Calculated properties

BaSe2H2 (space group P-1) by HSE06 → calculated VBM–CBM gap 4.16 eV
ScGaP2 (scandium gallium phosphide) (space group R3m) by HSE06 → calculated VBM–CBM gap 0.55 eV
RbGaSb2 (rubidium gallium antimonide) (space group P21/m) by r2SCAN+rVV10 → calculated VBM–CBM gap 0.28 eV
Rb2CsI6Br (space group Cm) by HSE06 → calculated VBM–CBM gap 2.48 eV